Task: estimate the r²SCAN result for Hf3NiPd3As4 [Pm].
Answer: first-neighbor distance r(Ni–As) 2.36 Å, first-neighbor distance r(Pd–As) 2.48 Å and first-neighbor distance r(Hf–As) 2.66 Å

Q: What does r²SCAN give for Rb2OsF6 [P-3m1]?
A: The energy above hull (E_hull) is 0.0 meV/atom, the crystal binding energy relative to isolated atoms is 4.18 eV/atom, the ρ_calc is 5.36 g/cm³ and the energy of formation including the spin-orbit interaction is -2.537 eV/atom.

Task: estimate the r2SCAN+rVV10 result for In3SnBr5 [P212121].
Answer: electron effective mass mn* (density of states) 1.7 mₑ, effective DOS Nc (T = 300 K) 5.6e+19 per cm³, energy difference between the first and second conduction bands 0.00 eV, mh 1.3 mₑ, valence-band density-of-states effective mass 2.3 mₑ and effective DOS Nv (T = 300 K) 8.5e+19 per cm³

Task: estimate the r²SCAN result for LiAgSnCl6 [P-31c].
Answer: electron effective mass mn* (density of states) 0.59 mₑ, effective DOS Nc (T = 300 K) 1.1e+19 per cm³, energy difference between the first and second conduction bands 0.44 eV, mh 1.4 mₑ, valence-band density-of-states effective mass 9.1 mₑ and effective DOS Nv (T = 300 K) 6.9e+20 per cm³